| Formula | Space group | System | measured | Functional | Result |
|---|---|---|---|---|---|
| Mo2WPt6Cu3 | Cmmm, No. 65 | (001) biaxial strain, ε = +2% | - | DFT-r2SCAN | computed electronic band gap 0.00 eV |
| mercuric chloride | Pnma, No. 62 | (100) biaxial strain, ε = +4.5% | unstrained HgCl2 (Pnma): band gap = 4.4 eV | GW (G0W0@PBE) | computed minimum vertical band gap 5.431 eV |
| HfTiSi | P4/nmm | - | - | SCAN+rVV10 | average volume per atom 16.9 Å^3/atom |
| KAlHfTiO6 | F-43m, No. 216 | - | - | DFT-r2SCAN | electronic DOS in a window of about ±0.2 eV centered on the Fermi energy 0.373 states/eV per atom |
| LuGa2Al2 | I4/mmm | +2% biaxial strain in the (001) plane, other dimensions held | - | DFT-HSE06 | electronic DOS in a window of about ±0.2 eV centered on the Fermi energy 0.311 states/eV per atom |
| H8TiAs2F6 | P-3m1 | - | - | HSE06+BSE | binding energy of the lowest zero-momentum exciton 3.246 eV; excitation energy of the lowest-lying bright excitonic state 4.882 eV; BSE refractive index at 589 nm 1.700 |
| BaSBr | C2/m | - | - | DFT-HSE06 | formation energy -1.90 eV/atom |
| ScAl2BN4 | P2/m | - | - | DFT-HSE06 | computed minimum vertical band gap 3.049 eV |
| Sr2CN2H2 | P-3m1, No. 164 | - | - | DFT-PBEsol | average volume per atom 16.6 Å^3/atom |
| KAgO2 | Cmcm, No. 63 | - | - | DFT-PBEsol | formation energy -0.76 eV/atom |
| Zr3S4Te2 | P-3m1 | - | - | r²SCAN+rVV10 | electronic DOS in a window of about ±0.2 eV centered on the Fermi energy 0.211 states/eV per atom |
| Y3Tl | Pm-3m | +1.5% biaxial strain in the (111) plane | - | DFT (LDA) | average volume per atom 26.8 Å^3/atom |
| SnZnTe2 | P63mc, No. 186 | - | - | DFT-HSE06 | computed minimum vertical band gap 0.819 eV; hole effective mass (harmonic mean over directions) 0.262 m0 |
| MgCd2HgTe4 | P3m1, No. 156 | - | - | DFT-r2SCAN | Θ_D (elastic) 157.7 K |
| CdSnBe2Te4 | C2, No. 5 | - | - | DFT-PBEsol | k (193 nm) 2.349 |
| PtPd15 | P-6m2, No. 187 | cell parameters taken from PtAu15 | - | PBEsol+SOC | electronic DOS in a window of about ±0.4 eV centered on the Fermi energy 2.136 states/eV per atom |